Calculated properties

With LDA on r2SCAN+rVV10 geometries, we obtain for a free-standing (100) slab of antipolar orthorhombic (Pbca) HfO₂ with 6 cation layers (indexed on a 10.0 × 5.2 × 5.0 Å cell, at -1.5% biaxial strain, bare) (remark: not checked against measurements) a surface energy (mean of both faces, relative to the equally strained crystal) of 2.35 J/m^2, an E − E_bulk(monoclinic P21/c, unstrained) of 653.9 meV per cation, an energy of the equally strained parent crystal relative to the unstrained bulk monoclinic (P21/c) phase of 29.8 meV per cation and a magnitude of the vacuum-level step across the film of 0.35 eV. Calculations on an unsupported 3-cation-layer ZrO₂ (101) slab cleaved from the tetragonal P42/nmc phase (indexed on a 3.6 × 3.6 × 5.2 Å cell, with 4 H2O taken up on each face per 45 Å² cell) with HSE06 on r2SCAN+rVV10 geometries (remark: the same calculation in r2SCAN+rVV10 missed its lab check) yield a surface energy (mean of both faces, relative to the crystal and free H2O at 0 K) of -0.19 J/m^2 and an E_ads per H₂O on the clean slab (negative if exothermic) of -0.949 eV. Calculations on a free-standing (110) slab of polar orthorhombic (Pca21) Hf₀.₅Zr₀.₅O₂ with 3 cation layers (polar axis c, Hf and Zr in alternate planes, bare) with r2SCAN+rVV10 (remark: not checked against measurements; it may have no barrier to the lower form; only metastable) yield a surface energy (mean of both faces) of 2.17 J/m^2, an energy with respect to the bulk monoclinic (P21/c) phase of 1697.9 meV per cation, an energy relative to the most stable structure found for this film of 224 meV per cation and a magnitude of the vacuum-level step across the film of 0.04 eV.